Computed values

Task: estimate the transition-state theory with Eckart tunneling on ωB97M-V//ωB97X-D3(BJ) result for the gas-phase abstraction Cu(iPr-amd) + OH → Cu(CH3CH(CH2)NC(CH3)NCH(CH3)CH3) + H2O (iPr-amd: N,N'-diisopropylacetamidinate) (remark: not checked against measurements; in ωB97M-V at 300 °C it's limited by collisions, so only an upper bound; overstated, as the saddle lies below the reactants; the pair may be trapped as a complex).
Answer: log10 k_HPL at 100 °C (k in cm³/molecule/s) -9.3, log10 k_HPL at 200 °C (k in cm³/molecule/s) -9.2, log10 k_HPL at 300 °C (k in cm³/molecule/s) -9.2 and log10 k_HPL at 400 °C (k in cm³/molecule/s) -9.2